crystal; system; method; remark; result
clean m-HfO2(-111); reaction Hf* + WCl6(g) → [1 W in Hf's place, with 2 Cl adsorbed]* + HfCl4(g) at a top Hf atom (originally bonded to 6 O), 1.31 nm² cell; HSE06-D3(BJ)//r2SCAN+rVV10; not checked against measurements; energy change of the conversion reaction -2.24 eV
GaN (gallium(III) nitride); F in an interstitial position complexed with H in an interstitial position, charge +1, spin 1/2, about C1 symmetry, nucleus: F with 2 Ga at 1.88 to 1.91 Å and 1 N at 2.07 Å, part of the defect, 2.07 Å from the atom with the most spin; PBEsol on HSE06 geometries; a lower, rearranged state exists; net spin within the atom's Voronoi cell 0.106 electrons